DFT results

crystal & case & method & lowest Wiberg bond order from Al to the ligand's phosphoryl O & highest Wiberg bond order from Al to the ligand's phosphoryl O & Wiberg bond order between Al and coordinated water \\
\hline
[Al(C$_2$H$_7$O$_7$P$_2$)(H$_2$O)$_4$]²⁺(aq) & octahedral, singlet, ligand bound by 2 phosphoryl O, protonated at alcohol O and phosphoryl O ×3; ligand, in any protonation state: 1-hydroxyethane-1,1-diphosphonate & ωB97M-V/SMD//B3LYP-D4 with no outer waters & 0.42 & 0.46 & 0.36 \\